amorphous InGaZnO4, O atom (bonded to 1 In and 2 Zn at 1.87 to 2.04 Å), defect-free, quenched sample 7; r2SCAN (remark: such values missed their lab check; a learned potential made the glass; the sign means little, as η is near 1); quadrupole coupling C_Q of ¹⁷O -3.14 MHz; field-gradient asymmetry η 0.97
amorphous indium zinc oxide with an atomic In:Zn ratio of 1:2, O atom (bonded to 2 In and 2 Zn at 1.95 to 2.36 Å), pristine structure from quench run 1; r2SCAN (remark: such values missed their lab check; a learned potential made the glass; the sign means little, as η is near 1); quadrupole coupling C_Q of ¹⁷O 1.28 MHz; field-gradient asymmetry η 0.93
amorphous indium gallium oxide with an atomic In:Ga ratio of 3:1, O atom (bonded to 3 In and 1 Ga; 3.58 Å from the defect) at interstitial H (charge +1; as a hydroxyl; nearest metals In at 2.8 Å, Ga at 2.9 Å, In at 2.9 Å, In at 3.1 Å and In at 3.1 Å); HSE06 on r2SCAN geometries (remark: such values missed their lab check; a learned potential made the glass; includes a lasting rearrangement of the glass); quadrupole coupling C_Q of ¹⁷O -2.56 MHz
amorphous InGaZnO_x (In/Ga/Zn molar ratio 5/1/3), O atom (bonded to 2 In, 1 Ga and 1 Zn; 2.85 Å from the defect) at an O vacancy holding one H (charge +1; as H on metal; the missing O was bonded to 3 In and 1 Ga; nearest metals Ga at 1.8 Å, In at 2.2 Å, In at 2.3 Å, In at 2.3 Å and In at 3.4 Å); LAK on r2SCAN geometries (remark: such values missed their lab check; a learned potential made the glass); quadrupole coupling C_Q of ¹⁷O 2.44 MHz
amorphous InGaZnO_x (In/Ga/Zn molar ratio 10/1/1), O atom (bonded to 4 In; 3.28 Å from the defect) at an O vacancy (charge 0; the missing O was bonded to 3 In; nearest metals In at 1.5 Å, In at 1.9 Å, In at 2.6 Å, In at 3.0 Å and In at 3.5 Å); HSE06 on r2SCAN geometries (remark: such values missed their lab check; a learned potential made the glass); quadrupole coupling C_Q of ¹⁷O 3.32 MHz
amorphous indium zinc oxide with an atomic In:Zn ratio of 2:1, O atom (bonded to 4 In at 2.10 to 2.25 Å), pristine structure from quench run 1; r2SCAN with semicore states (remark: such values missed their lab check; a learned potential made the glass); quadrupole coupling C_Q of ¹⁷O 2.38 MHz
amorphous InGaZnO_x (In/Ga/Zn molar ratio 1/3/2), O atom (bonded to 2 Ga and 2 Zn; 3.24 Å from the defect) at interstitial H (charge -1; as H on metal; nearest metals Zn at 1.9 Å, In at 1.9 Å, Ga at 2.6 Å, In at 2.8 Å and Zn at 2.8 Å); LAK on r2SCAN geometries (remark: such values missed their lab check; a learned potential made the glass; usually not the lowest form at this charge; includes a lasting rearrangement of the glass); quadrupole coupling C_Q of ¹⁷O 2.77 MHz
amorphous InGaZnO_x (In/Ga/Zn molar ratio 4/2/3), O atom (bonded to 2 In, 1 Ga and 1 Zn; 2.72 Å from the defect) at an O vacancy holding two H (charge 0; as two H on metals; the missing O was bonded to 3 In and 1 Zn; nearest metals Zn at 2.1 Å, In at 2.2 Å, In at 2.3 Å, In at 2.5 Å and Zn at 3.1 Å); LAK on r2SCAN geometries (remark: such values missed their lab check; a learned potential made the glass); quadrupole coupling C_Q of ¹⁷O -1.98 MHz
amorphous gallium zinc oxide with an atomic Ga:Zn ratio of 1:1, O atom (bonded to 2 Ga and 1 Zn; 3.30 Å from the defect) at an O vacancy (charge +2; the missing O was bonded to 1 Ga and 3 Zn; nearest metals Ga at 2.5 Å, Zn at 2.6 Å, Zn at 2.7 Å, Zn at 2.8 Å and Ga at 3.6 Å); HSE06 on r2SCAN geometries (remark: such values missed their lab check; a learned potential made the glass; includes a lasting rearrangement of the glass; the sign means little, as η is near 1); quadrupole coupling C_Q of ¹⁷O -4.75 MHz
amorphous indium zinc oxide with an atomic In:Zn ratio of 1:3, O atom (bonded to 1 In and 3 Zn; 2.13 Å from the defect) at interstitial H (charge -1; as a hydroxyl; nearest metals Zn at 2.4 Å, In at 2.5 Å, Zn at 2.6 Å, In at 2.6 Å and Zn at 2.8 Å); r2SCAN (remark: such values missed their lab check; a learned potential made the glass; metals trap two of the electrons, and in HSE06 such forms are almost never as stable as charge +1; includes a lasting rearrangement of the glass); quadrupole coupling C_Q of ¹⁷O -2.04 MHz; field-gradient asymmetry η 0.14
amorphous In-Ga-Zn oxide (In:Ga:Zn = 5:1:6), O atom (bonded to 2 In, 1 Ga and 1 Zn; 3.50 Å from the defect) at an O vacancy (charge +2; the missing O was bonded to 2 In and 2 Zn; nearest metals Zn at 2.3 Å, In at 2.4 Å, Zn at 2.5 Å, In at 2.6 Å and Zn at 3.0 Å); LAK on r2SCAN geometries (remark: such values missed their lab check; a learned potential made the glass); quadrupole coupling C_Q of ¹⁷O 2.09 MHz
amorphous InGaZnO_x (In/Ga/Zn molar ratio 2/3/1), O atom (bonded to 1 In, 2 Ga and 1 Zn at 1.86 to 2.49 Å), pristine structure from quench run 1; r2SCAN with semicore states (remark: such values missed their lab check; a learned potential made the glass); quadrupole coupling C_Q of ¹⁷O 3.13 MHz